DFT results

## P-doped Si(001) with −3.5% applied strain in Sb ambient (Δμ_Sb = −0.02 eV)
r2SCAN results
surface energy: 0.363 J/m²
clearing potential: -0.966 eV
distance to a phase boundary: 0.95 eV
segregation energy: -0.393 eV